{"formula": "B3AsO6", "sg": "C2", "xc": "r2SCAN shifted to the HSE06 gap", "direct absorption edge (α = 1 μm⁻¹) [eV]": 6.47, "theoretical absorption onset energy minus bandgap [eV]": 0.32, "direct absorption edge (α = 10 μm⁻¹) [eV]": 6.57, "optical absorption coefficient for vertical transitions at a wavelength of 589 nm [per μm]": 0.00, "ideal PCE at 0.5 μm absorber thickness (direct transitions only) [%]": 0.0}